Calculated properties

r²SCAN predicts that Sn2Pd6As (P-62m, No. 189) has a closest Pd–As contact distance of 2.52 Å and a closest Pd–Sn contact distance of 2.65 Å. r²SCAN gives Mn3Sc2Si (P63/mmc, No. 194) a NN Mn–Mn separation of 2.56 Å, a closest Mn–Si contact distance of 2.57 Å and a closest Sc–Mn contact distance of 2.99 Å. r²SCAN predicts that InPt2La (P63/mmc, No. 194) has a closest Pt–In contact distance of 2.78 Å and a closest La–Pt contact distance of 3.12 Å. r²SCAN gives ZrPdSi3 (P2/m) a closest Pd–Si contact distance of 2.31 Å, a NN Si–Si separation of 2.34 Å and a closest Zr–Si contact distance of 2.81 Å.